formula; space group; case; functional; remark; isotropic ⁶⁹Ga hyperfine coupling a [MHz]; axial ⁶⁹Ga hyperfine coupling b (A∥ = a + 2b) [MHz]
wurtzite GaN; P63mc; Mn on Ga's site next to a vacancy of Ga, charge -2, spin 3/2, about Cs symmetry, nucleus: Ga with 4 N at 1.94 to 1.96 Å, 3.18 Å from the atom with the most spin; PBEsol on HSE06 geometries; "may be spin-contaminated; the isotropic part lacks core polarization"; 16.5; 0.67